| compound | symmetry | case | theory | electron affinity [eV] |
|---|---|---|---|---|
| Cu2GeSe3 (copper germanium selenide) | Cc, monoclinic | (010)-oriented surface, film thickness 17.9 Å | PBE | 4.71 |